tetragonal La2Pd2PAsO2 in P4mm, neutral As on the P site (AsP), 32-atom cell, μi = μi(pure element); MACE-MPA-0 (machine-learned potential); defect formation enthalpy ΔHf 0.1 eV
CdI2-type silicon(IV) sulfide; HSEsol; calculated largest spacing between adjacent energy levels near the Fermi level 2.150 eV; calculated energy separation between the highest filled and lowest empty states 2.150 eV
Al2InGaN4 in Cm; HSE06 (remark: doubtful: it includes the strain energy of another functional's geometry); alloy formation enthalpy from the P3m1 parent compounds AlGaN2 and AlInN2 4.191 meV/atom
monoclinic InAgCu6Ni4Sn4 in C2/m; OFR2 (remark: doubtful: it includes the strain energy of another functional's geometry); alloy formation enthalpy from the R-3m parent compounds AgCu3Ni2Sn2 and InCu3Ni2Sn2 15.73 meV/atom
monoclinic TiIrAu in C2/m, Ni incorporated on the Ir sublattice (NiIr), substituted fraction x = 1/12; r2SCAN; substitution energy E_sub 0.4 eV
MgMoF5 in C2/c; r2SCAN-L (remark: not the ground state); max. atomic spin moment ms 2.583 μ_B
monoclinic Ag2GaBS4 in C2; HSE06; cell volume per atom 19 A^3/atom
orthorhombic NiCu5Al6 in Cmmm, (010) face, 12.3 Å slab; r2SCAN; mean distance to the closest neighbouring atom 2.516 angstrom; distance between the top and bottom atomic planes of the slab 10.70 angstrom; shortest interatomic distance 2.460 angstrom